Simulation summary

- Si-I, substitutional zinc atom paired with a substitutional platinum atom, total magnetization (μB): 0 for q = 0, 1 for q = -1: HISS (remark: such values missed their lab check) reorganisation energy λ for q = 0, starting at the q = -1 equilibrium geometry 0.18 eV, electron–phonon coupling strength (Huang–Rhys factor) in charge state 0, from the geometry of charge state -1 16, effective vibrational energy ħΩ of the charge 0 state along the 0/-1 configuration coordinate 11 meV, reorganisation energy λ for q = -1, starting at the q = 0 equilibrium geometry 0.16 eV, electron–phonon coupling strength (Huang–Rhys factor) in charge state -1, from the geometry of charge state 0 16, effective vibrational energy ħΩ of the charge -1 state along the 0/-1 configuration coordinate 10 meV
- pristine molybdenum (110) substrate, surface Mo atom (bonded to 10 Mo, and to O of the adsorbate; level with the adsorbate-free surface's top heavy atom) beside intact adsorbed MoO2Cl2, 0.89 nm⁻² coverage: RPBE ΔSCF on r²SCAN+rVV10 geometries (remark: its lab check passed, but had no case like this; partly dissociated, with a bond stretched by over 18%; at best metastable, as a reacted form is lower) Mo 3d5/2 core-electron binding energy (CEBE) from E_F on a scale anchored to one measured line 227.90 eV, Mo 3d5/2 binding energy shift relative to the substrate peak 0.01 eV
- gaseous PtO3, name: platinum trioxide: r²SCAN-D4//ωB97X-D3(BJ) (remark: the double hybrid and the other functionals disagree) adiabatic ionization energy (AIE) 10.89 eV
- Al₃Sc in Pm3̄m, L1_2 structure, uniaxial tension along [100], all other stress components relaxed: PBEsol (remark: the same calculation in r2SCAN missed its lab check; in r2SCAN an instability sets in before the peak) ideal tensile strength σ_ideal at the first Cauchy stress maximum 18.4 GPa